We ran r2SCAN-D4//ωB97X-D3(BJ) on the gas-phase dissociative ionization e⁻ + Si(vinyl) → Si⁺ + C2H3 + 2 e⁻ (remark: not checked against measurements) and found that its thermochemical threshold energy at 0 K is 11.66 eV. When the gas-phase dissociative ionization e⁻ + SiCl2(NEtMe) → SiCl2 + NEtMe⁺ (rearranged) + 2 e⁻ is calculated with CCSD(T)//ωB97X-D3(BJ) (remark: not checked against measurements), the thermochemical threshold energy at 0 K is 7.50 eV. We ran B2GP-PLYP-D3(BJ)//ωB97X-D3(BJ) on the gas-phase dissociative ionization e⁻ + MoMeF3 → MoMeF2⁺ + F + 2 e⁻ (remark: not checked against measurements) and found that its thermochemical threshold energy at 0 K is 13.51 eV. We ran B2GP-PLYP-D3(BJ)//ωB97X-D3(BJ) on the gas-phase ion-pair formation e⁻ + MoF5 → MoF4⁺ + F⁻ + e⁻ (remark: not checked against measurements) and found that its thermochemical threshold energy at 0 K is 10.12 eV. When the dissociative attachment of a free electron to WClBr₂ (gas phase, products WClBr⁻ and Br) is calculated with CCSD(T)//ωB97X-D3(BJ) (remark: not checked against measurements; a ground state's spin is unsure), the thermochemical threshold energy at 0 K is 1.77 eV. We ran ωB97M-V//ωB97X-D3(BJ) on the B⁺ + OH + 2e⁻ product channel in the electron ionization of gas-phase B(OH) (remark: not checked against measurements) and found that its thermochemical threshold energy at 0 K is 15.09 eV. We ran ωB97M-V//ωB97X-D3(BJ) on the gas-phase dissociative electron attachment e⁻ + Mo(allyl)(CO)2 → Mo(allyl)(CO)⁻ + CO (remark: not checked against measurements; a ground state's spin is unsure) and found that its thermochemical threshold energy at 0 K is 0.84 eV. We ran r2SCAN-D4//ωB97X-D3(BJ) on the gas-phase ion-pair formation e⁻ + GeCl3(OiPr) → GeCl3⁻ + OiPr⁺ (rearranged) + e⁻ (remark: not checked against measurements) and found that its thermochemical threshold energy at 0 K is 5.42 eV. We ran r2SCAN-D4//ωB97X-D3(BJ) on the gas-phase dissociative ionization e⁻ + BF3(PMe3) → BF3⁺ + PMe3 + 2 e⁻ (remark: not checked against measurements) and found that its thermochemical threshold energy at 0 K is 15.58 eV. We ran ωB97M-V//ωB97X-D3(BJ) on the gas-phase dissociative electron attachment e⁻ + FeCp(NH2) → FeCp + NH2⁻ (remark: not checked against measurements; a ground state's spin is unsure) and found that its thermochemical threshold energy at 0 K is 3.10 eV. We ran r2SCAN-D4//ωB97X-D3(BJ) on the gas-phase dissociative electron attachment e⁻ + GeEtCl3 → GeEtCl2 + Cl⁻ (remark: not checked against measurements) and found that its thermochemical threshold energy at 0 K is 0.36 eV. We ran CCSD(T)//ωB97X-D3(BJ) on the gas-phase dissociative electron attachment e⁻ + TaMeCl3 → TaCl3 + CH3⁻ (remark: not checked against measurements; a ground state's spin is unsure) and found that its thermochemical threshold energy at 0 K is 2.70 eV.